Computed values

At the rev-vdW-DF2 level, the band of the C-H stretch of CH2 bonded to C and three Ru (the higher in wavenumber of 2 such; one mode per cell) at the reacting site before the step Et* + H* → C2H6 (earlier: C2H6 dissociates at a bond to H) on bare Ru(0001) (1.0 nm² cell) (remark: not checked against measurements) shows an I_IR per cell (E ⊥ surface) of 2.3 km/mol.
According to PBEsol on HSE06 geometries, a F–H defect pair (F_O–H_i) in ordered Hf0.5Zr0.5O2 [Pc] (polar orthorhombic phase, Hf and Zr in alternate (001) planes, charge -1, spin 1/2, on the O site with 1 Hf and 2 Zr at a mean 2.11 Å, about C1 symmetry, nucleus: O with 2 Zr at 2.06 to 2.17 Å and 1 Hf at 2.11 Å, 3.71 Å from the atom with the most spin) (remark: this charge is never the stable one) has a ¹⁷O Fermi contact term of -1.30 MHz, an electron–nuclear dipolar coupling constant T for ¹⁷O (A∥ = A_iso + 2T) of -2.97 MHz, a ¹⁷O quadrupole coupling constant of 1.24 MHz and a net unpaired spin inside the atomic Voronoi polyhedron of 0.039 electrons.